Simulation summary

crystal, symmetry, system, functional, remark, result
bcc Mo Σ9(114)[11̄0] symmetric tilt grain boundary containing interstitial H, -, "36-site bicrystal (narrowest width 4.5 Å, GBs 14 Å apart) with one H per 0.21 nm² of GB, stretched normal to the GB plane at 0 K with the lateral cell vectors frozen", DFT (r2SCAN), not checked against measurements; usually a few % past an instability, ideal tensile strength (the highest normal stress) 27.8 GPa
GaN, P63mc, "ordered alloy with Al on 1 of 2 Ga sites, wurtzite structure, neutral GaAlN2 cell of symmetry P3m1, Al fills whole (0001) planes, in tension along [0001], other stresses relaxed", RPBE, not checked against measurements; earlier instabilities weren't tested, ideal tensile strength (first peak of the true stress) 30.3 GPa; engineering tensile strain at the peak stress 13.5 %; change in the ideal tensile strength from the pure host's 16.2 %
zinc oxide, P6₃mc, "wurtzite, uniaxial tension along [101̄0], all other stress components relaxed", RPBE, the same calculation in r2SCAN missed its lab check, ideal tensile strength (first peak of the true stress) 19.4 GPa
Ir, Fm-3m, "under a constant hydrostatic tension of 2 GPa, in tension along [111], other stresses relaxed, stress and strain counted from the hydrostatic state", DFT (r2SCAN), not checked against measurements; in r2SCAN an instability sets in before the peak, ideal tensile strength (first peak of the true stress) 48.6 GPa; engineering tensile strain at the peak stress 17.5 %
AlN, P63mc, "ordered alloy with P on 1 of 8 N sites, wurtzite structure, neutral Al8N7P cell of symmetry P3m1, in tension along [0001], other stresses relaxed", HSE06 on r²SCAN geometries, not checked against measurements; earlier instabilities weren't tested, ideal tensile strength (estimated at r2SCAN's peak strain) 29.9 GPa
lithium tantalate, R3c, "LiNbO₃-type, uniaxial tension along [21̄1̄3], other stress components relaxed", HSE06 on r²SCAN geometries, the same calculation in r2SCAN missed its lab check, ideal tensile strength (estimated at r2SCAN's peak strain) 12.4 GPa
hafnia, P2₁/c, "monoclinic baddeleyite phase, a < b < c, β = 100°, [100] tension, all other stress components relaxed", RPBE, the same calculation in r2SCAN missed its lab check; the crystal gives way abruptly, ideal tensile strength (first peak of the true stress) 18.2 GPa
ruthenium, P6₃/mmc, [0001] tensile deformation with full transverse and shear relaxation, DFT-PBEsol, the same calculation in r2SCAN missed its lab check; in r2SCAN an instability sets in before the peak, ideal tensile strength (first peak of the true stress) 54.9 GPa
Σ5 (210)[001] symmetric tilt grain boundary in fcc Cu, -, "pulled perpendicular to the grain boundary at fixed cross-section and 0 K, 30-site bicrystal cell, 3.6 Å across at minimum, grains 12 Å thick, energy cutoff of 450 eV", DFT (r2SCAN), not checked against measurements; usually a few % past an instability, ideal tensile strength (the highest normal stress) 19.2 GPa
silica, P3₁21, "α-quartz structure, uniaxial tension along [21̄1̄3], all other stress components relaxed", HSE06 on r²SCAN geometries, "the same calculation in r2SCAN missed its lab check; the indices depend on the axes' setting, which may be turned 180° about c from the usual one", ideal tensile strength (estimated at r2SCAN's peak strain) 54.9 GPa
rhodium metal, Fm3̄m, "tensile axis [100], superimposed isotropic tension held at 2 GPa, remaining stresses relaxed, with the hydrostatically expanded crystal as the stress and strain reference", DFT-PBEsol, not checked against measurements; in r2SCAN an instability sets in before the peak, ideal tensile strength (first peak of the true stress) 38.7 GPa; engineering tensile strain at the peak stress 30 %
carbon, P6₃/mmc, "layered graphitic form, fully relaxed tensile deformation in the [101̄0] direction", rev-vdW-DF2, the same calculation in r2SCAN+rVV10 missed its lab check, ideal tensile strength (first peak of the true stress) 101.8 GPa
gallium arsenide, F4̄3m, "ordered substitutional alloy with Zn occupying 1/8 of the Ga sites, Ga₇ZnAs₈ (F4̄3m), uncharged cell, stretched in the [111] direction with all other strains free to relax", HSE06 on r²SCAN geometries, "not checked against measurements; a rough estimate, from a coarse k-mesh; earlier instabilities weren't tested", ideal tensile strength (estimated at r2SCAN's peak strain) 13.3 GPa
germanium, Fd3̄m, "relaxed [100] tensile loading at a fixed hydrostatic pressure of 8 GPa, with the pressurized crystal as the stress and strain reference", HSE06 on r²SCAN geometries, "not checked against measurements; a rough estimate, from a coarse k-mesh; in r2SCAN an instability sets in before the peak", ideal tensile strength (estimated at r2SCAN's peak strain) 23.1 GPa
indium antimonide, F4̄3m, [110] tensile deformation with full transverse and shear relaxation, DFT (r2SCAN), this method missed its lab check, ideal tensile strength (first peak of the true stress) 6.92 GPa; ratio of the ideal strength to the Young's modulus 0.116
RuAl, Pm-3m, "under a constant hydrostatic pressure of 8 GPa, in tension along [111], other stresses relaxed, stress and strain counted from the hydrostatic state", RPBE, not checked against measurements; in r2SCAN an instability sets in before the peak, ideal tensile strength (first peak of the true stress) 24.8 GPa; engineering tensile strain at the peak stress 17.5 %
nickel monoaluminide, Pm3̄m, "relaxed [111] tensile loading at a fixed hydrostatic pressure of 4 GPa, with the pressurized crystal as the stress and strain reference", DFT (r2SCAN), not checked against measurements; in r2SCAN an instability sets in before the peak, ideal tensile strength (first peak of the true stress) 28.5 GPa; engineering tensile strain at the peak stress 25 %
silicon nitride, P6₃/m, "β-Si₃N₄ prototype, stretched along [21̄1̄0] with all other strains free to relax", DFT-PBEsol, the same calculation in r2SCAN missed its lab check; the crystal gives way abruptly, ideal tensile strength (first peak of the true stress) 54.4 GPa
cadmium telluride, F4̄3m, [100] tensile deformation with full transverse and shear relaxation, HSE06 on r²SCAN geometries, "the same calculation in r2SCAN missed its lab check; a rough estimate, from a coarse k-mesh; in r2SCAN an instability sets in before the peak", ideal tensile strength (estimated at r2SCAN's peak strain) 14.4 GPa
TaAl3, I4/mmm, "D022 structure, in tension along [110], other stresses relaxed", DFT (r2SCAN), this method missed its lab check, ideal tensile strength (first peak of the true stress) 25.6 GPa; ratio of the ideal strength to the Young's modulus 0.080
tungsten disilicide, I4/mmm, "C11b structure, uniaxial tension along [100], all other stress components relaxed", RPBE, the same calculation in r2SCAN missed its lab check; in r2SCAN an instability sets in before the peak, ideal tensile strength (first peak of the true stress) 33.5 GPa
indium phosphide, F4̄3m, "relaxed [100] tensile loading at a fixed hydrostatic pressure of 8 GPa, with the pressurized crystal as the stress and strain reference", DFT (r2SCAN), not checked against measurements; in r2SCAN an instability sets in before the peak, ideal tensile strength (first peak of the true stress) 24.2 GPa; engineering tensile strain at the peak stress 32.5 %
Si, Fd-3m, "ordered alloy with Sb on 1 of 16 Si sites, neutral Si15Sb cell of symmetry F-43m, in tension along [111], other stresses relaxed", DFT-PBEsol, not checked against measurements; earlier instabilities weren't tested, ideal tensile strength (first peak of the true stress) 16.6 GPa; engineering tensile strain at the peak stress 17.5 %; change in the ideal tensile strength from the pure host's -17.8 %
platinum dialuminide, Fm3̄m, "fluorite structure, uniaxial tension along [111], all other stress components relaxed", RPBE, the same calculation in r2SCAN missed its lab check; in r2SCAN an instability sets in before the peak, ideal tensile strength (first peak of the true stress) 15.3 GPa